## Al7P4As3 (R3m), R3m order with 43% unlike pairs
DFT-PBE results
unit-cell parameter a: 3.960 Å
lattice parameter c: 67.92 Å
crystal density: 2.902 g/cm^3
average nearest-neighbor distance: 2.404 Å

## rhombohedral LiCu$_3$O$_2$ (No. 166), at 2.5 GPa
HSE03 results
calculated E$_g$: 2.41 eV